Calculations on the (112̄0) surface plane of hexagonal Ru₅Pt [P6̄m2] (8.1 Å film) with r2SCAN meta-GGA yield a density of states within about 0.2 eV of the Fermi level of 1.317 states/eV per atom.
With HSE06 hybrid DFT, we obtain for the (100) surface plane of orthorhombic Mg₂In₅Bi [Pbam] (16.9 Å film) a density of states within about 0.2 eV of the Fermi level of 0.360 states/eV per atom.
Calculations on an arsenic dopant on a silicon site (site 5 of 5) in triclinic Ge₅Si₅C₂ [P1] (1 in 10) with r2SCAN meta-GGA yield a density of states within about 0.4 eV of the Fermi level of 0.171 states/eV per atom.
With HISS, we obtain for the (110) surface plane of tetragonal Fe₃CoPt₄ [P4/mmm] (3.8 Å film) (remark: doubtful: the cells may be in different spin or electronic states, so their differences needn't come from the stated change) a density of states within about 0.2 eV of the Fermi level of 0.264 states/eV per atom, a spin polarisation near the Fermi level of -34.66 % and a largest spin moment on one atom of 3.656 μB.